Simulation summary

bare (111)-oriented copper surface, Cl atom (in Cl4Ta; bonded to Ta, and to Cu of the surface; one of 3 alike) of the adsorbed product of the step TaCl5 → TaCl4* + Cl*, θ = 1.14 nm⁻² by RPBE ΔSCF on r2SCAN+rVV10 geometries (remark: its lab check passed, but had no case like this; the product may have lower forms) -> EB(Cl 2p3/2) (EF = 0, calibrated to one experimental line) 198.68 eV
bare zinc-blende ZnS(110), Cl atom (in Cl3Si; bonded to Si, and to Zn of the surface) of reacted SiCl4 (split into Cl3Si (on S and Zn) and Cl (on Zn)), θ = 0.82 nm⁻² by r2SCAN ΔSCF on r2SCAN+rVV10 geometries (remark: its lab check passed, but had no case like this; other products may be lower) -> Cl 2p3/2 core-level binding energy (CLBE, from the surface's pre-adsorption vacuum level, aligned to one measured peak) 205.25 eV
bare (111)-oriented aluminum surface, Cl atom (in BCl2; bonded to B, and to Al of the surface) of the adsorbed product of the step BCl3 → BCl2* + Cl*, θ = 0.91 nm⁻² by r2SCAN ΔSCF on r2SCAN+rVV10 geometries (remark: its lab check passed, but had no case like this; the product may have lower forms) -> EB(Cl 2p3/2) (EF = 0, calibrated to one experimental line) 199.43 eV
bare cubic TaN(100), distorted, Cl atom (bonded to W, and to Ta of the surface; Cl-W 2.51 Å, Cl-surface Ta 2.46 Å; one of 2 alike) of intact adsorbed WCl5, coverage 0.65 per nm² by RPBE ΔSCF on r2SCAN+rVV10 geometries (remark: its lab check passed, but had no case like this; the thin slab distorts; the surface is metastable, as it has a lower form; the slab is probably too thin, so it may be 0.4 eV off) -> EB(Cl 2p3/2) (EF = 0, calibrated to one experimental line) 199.26 eV
hydroxylated alpha-phase Al2O3 (0001) with 15.3 × 10¹⁴ bridging OH groups per cm², Cl atom (in Cl2Hf; bonded to Hf; one of 2 alike) of the adsorbed product of the step O-H* + O-HfCl3* → (O)2HfCl2* + HCl (earlier: HfCl4 binds at O-H and loses Cl as HCl), θ = 0.73 nm⁻² by r2SCAN ΔSCF on r2SCAN+rVV10 geometries (remark: its lab check passed, but had no case like this; the product may have lower forms) -> Cl 2p3/2 core-level binding energy (CLBE, from the surface's pre-adsorption vacuum level, aligned to one measured peak) 202.67 eV
InGaZnO4 (amorphous, 6.9 surface OH per nm²), Cl atom (in Cl2HOSi; bonded to Si; one of 2 alike) of the adsorbed product of the step O-SiCl3* + H2O → O-SiCl2(OH)* + HCl (earlier: SiCl4 binds at O-H and loses Cl as HCl), θ = 0.86 nm⁻² by HSE06 ΔSCF on r2SCAN+rVV10 geometries (remark: its lab check passed, but had no case like this; one small patch, and a learned potential made the glass; the surface is metastable, as it has a lower form; the product may have lower forms) -> Cl 2p3/2 core-level binding energy (CLBE, from the surface's pre-adsorption vacuum level, aligned to one measured peak) 205.08 eV
bare Ge(100) p(2×2) surface with tilted dimers, Cl atom (in Cl3Si; bonded to Si; one of 6 alike) of the adsorbed product of the step Si2Cl6 → SiCl3* + SiCl3* (SiCl3 = trichlorosilyl), θ = 0.78 nm⁻² by PBEsol ΔSCF on r2SCAN+rVV10 geometries (remark: its lab check passed, but had no case like this; the product may have lower forms) -> Cl 2p3/2 core-level binding energy (CLBE, from the surface's pre-adsorption vacuum level, aligned to one measured peak) 204.25 eV
bare monoclinic-phase HfO2 (001) substrate, Cl atom (bonded to Al, and to Hf of the surface) of intact adsorbed AlMe2Cl, θ = 0.95 nm⁻² by PBEsol ΔSCF on r2SCAN+rVV10 geometries (remark: its lab check passed, but had no case like this; the surface is metastable, as it has a lower form; a bond of the surface opens) -> Cl 2p3/2 core-level binding energy (CLBE, from the surface's pre-adsorption vacuum level, aligned to one measured peak) 204.98 eV
p(2×2) asymmetric-dimer phase of clean Si0.5Ge0.5(100), Cl atom (in Cl5Si2; bonded to Si; Cl-Si 2.07 Å; one of 4 alike) of reacted Si2Cl6 (split into Cl5Si2 (on Ge) and Cl (on Si)), θ = 0.82 nm⁻² by PBEsol ΔSCF on r2SCAN+rVV10 geometries (remark: its lab check passed, but had no case like this; one random arrangement of the alloy; other products may be lower) -> Cl 2p3/2 core-level binding energy (CLBE, from the surface's pre-adsorption vacuum level, aligned to one measured peak) 204.60 eV
bare anatase TiO2(101), Cl atom (bonded to Mo, and to Ti of the surface; Cl-Mo 2.86 Å, Cl-surface Ti 2.39 Å) of intact adsorbed MoOCl4, coverage 0.86 per nm² by PBEsol ΔSCF on r2SCAN+rVV10 geometries (remark: its lab check passed, but had no case like this; partly dissociated, with a bond stretched by over 18%; at best metastable, as a reacted form is lower) -> Cl 2p3/2 core-level binding energy (CLBE, from the surface's pre-adsorption vacuum level, aligned to one measured peak) 203.35 eV
bare (10-10) face of beta-Si3N4, Cl atom (bonded to Si of the surface) of reacted HCl (split into Cl (on Si) and H (on N)), θ = 0.76 nm⁻² by r2SCAN ΔSCF on r2SCAN+rVV10 geometries (remark: its lab check passed, but had no case like this; other products may be lower) -> Cl 2p3/2 core-level binding energy (CLBE, from the surface's pre-adsorption vacuum level, aligned to one measured peak) 205.45 eV
hydroxylated monoclinic ZrO2(-111), with 4.5 bridging OH per nm², Cl atom (bonded to Ta) of intact adsorbed TaCl5, coverage 0.75 per nm² by r2SCAN ΔSCF on r2SCAN+rVV10 geometries (remark: its lab check passed, but had no case like this; a bond of the surface opens) -> Cl 2p3/2 core-level binding energy (CLBE, from the surface's pre-adsorption vacuum level, aligned to one measured peak) 202.90 eV